Compound, Space group, System, measured, Theory, Remark, Result
ZnSc2S4 (zinc scandium sulfide), Fd-3m, (311) surface plane, -, r2SCAN+rVV10, -, surface formation energy 0.91 J/m^2
In2SbP, I-42d, -, -, HSE06+D3, -, highest Γ-point phonon frequency without LO–TO splitting (HSE06) 334 cm^-1; relative contribution of the most intense peak to the total infrared intensity at the HSE06 level 36 %; maximum IR mode intensity calculated with HSE06 429 km/mol per formula unit; HSE06 total integrated infrared absorption intensity per unit volume 10.53 km/mol per Å³; strongest IR-active phonon frequency from the HSE06 hybrid functional 306 cm^-1
Hf2ZrSnN (hafnium zirconium tin nitride), Cmcm, (130) surface plane, -, r²SCAN, -, surface formation energy 1.46 J/m^2
AgRhS2 (silver rhodium sulfide), P2_1/m, -, -, HSE06, -, p-type Fermi surface complexity factor calculated with the HSE06 hybrid functional 4.6; minimum effective mass of holes over all directions at the HSE06 level 1.39 m₀; HSE06-calculated hole mass m_h along the highest-mass direction 2.50 m₀; minimum vertical separation between the two highest valence bands near the VBM (HSE06) 0.12 eV; assured hole complexity factor calculated with the HSE06 hybrid functional 3.7; assured HSE06 hole DOS effective mass 4.31 m₀
InZr4N3, P63/mmc, -, -, r²SCAN, -, modulus of rigidity 112 GPa; Young's modulus of elasticity 280 GPa
Sr10(PO4)6S, P-3, -, -, r²SCAN, -, modulus of rigidity 41 GPa; Young's modulus of elasticity 105 GPa
Cu2BeGeSe4, I-42m, (102) surface, -, r²SCAN, -, electron work function 5.41 eV
geikielite (MgTiO3), -, -, "thermal conductivity = 6.7 W/(m K) (ceramic, 298 K, 1.7% porosity)", Boltzmann equation in r2SCAN+rVV10, -, off-diagonal share of the lattice thermal conductivity at 300 K from r2SCAN Boltzmann transport 4.19 %; highest-to-lowest directional ratio of lattice thermal conductivity κ_l at 300 K obtained by solving the BTE with r2SCAN force constants 1.08; minimum principal component of κ_ph(300 K) from the BTE at the r²SCAN level 12.35 W/m-K; r2SCAN BTE mode-averaged phonon linewidth normalized by frequency at 300 K 1.64 %; average lattice thermal conductivity at 300 K (r2SCAN+rVV10) 13.0 W/m-K
Zr3Cu4Si2 (zirconium copper silicide), P-62m, -, -, r²SCAN, -, "300 K resistivity of 8-nm-wide square nanowires from r2SCAN, corrected for spin-orbit interaction where applicable 94.9 μΩ cm; r2SCAN Drude scattering time τ of electrons at 300 K, including any SOC correction 13.7 fs; Ziman resistivity ρ_e-ph at T = 77 K (r²SCAN plus SOC correction, if any) 10.67 μΩ cm; r2SCAN plasma energy including any spin-orbit correction 2.15 eV; temperature coefficient of the phonon-limited resistivity at 300 K 0.374 % per K; r2SCAN electrical resistivity anisotropy ratio (max/min, including any SOC correction) 1.23"
Bi4(P2Se6)3, P2_1/c, -, -, HSE06, -, calculated smallest valence-to-conduction band separation at the same k-point 1.94 eV
VTeI, I-4m2, -, -, r²SCAN, -, incompressibility 29 GPa
Rb2Li2GeO4, P-1, -, -, r2SCAN+rVV10, -, net spin moment 0.00 μ_B/atom
ScNb4C4 (scandium niobium carbide), C2/m, -, -, r²SCAN, -, net spin moment 0.00 μ_B/atom
Zr6N (zirconium nitride), P-31m, -, -, "phonons alone in r2SCAN, at 300 K", -, "electron MFP at 300 K (r²SCAN, incl. SOC correction if any) 3.5 nm; resistivity due to electron-phonon scattering at 300 K 89.82 μΩ cm"
HgSnS3 (mercury tin sulfide), P2_1/m, -, -, HSE06, -, calculated smallest valence-to-conduction band separation at the same k-point 1.23 eV
Y4Ge2N, I4/mmm, -, -, "r2SCAN, for the best-conducting or the mean polarisation", above a zero of ε1 at 1.05 eV that is too damped to count, lowest plasmon energy (best-conducting or mean polarization) 13.99 eV
CaMgO2 (calcium magnesium oxide), R-3m, -, -, r²SCAN, -, electronic part of the relative permittivity (ε_el) 3.38; min. optical phonon freq. 211 cm^-1; frequency of the highest optical mode at the Γ point (LO–TO splitting included) 638 cm^-1
MnPd5S (manganese palladium sulfide), P4/mmm, -, -, r²SCAN, -, atomic volume 15.2 Å^3/atom
(210)-oriented Zn4Se3S surface, P-43m, -, -, r²SCAN, -, surface formation energy 0.77 J/m^2
Li2SnS3 (lithium tin sulfide), Cc, -, -, r2SCAN's bands fitted to HSE06's (with spin-orbit coupling), -, bandgap of the input band structure (HSE06 with SOC) 2.91 eV
La4GaSi3 (lanthanum gallium silicide), Pmm2, -, -, "Meep, on r2SCAN", -, WGP extinction ratio at 365 nm 30.4 dB; wire-grid polarizer transmittance at 365 nm 65 %
Cu2ZnGeTe3S, Cm, -, -, HSE06, -, enthalpy of formation -0.35 eV atom⁻¹
BiRhS, P213, -, -, HSE06, -, calculated smallest valence-to-conduction band separation at the same k-point 1.31 eV; bandgap calculated with spin–orbit coupling (SOC) 0.76 eV
hexagonal Laves phase NbCr2, -, -, -, r²SCAN, -, calculated VBM–CBM gap 0.00 eV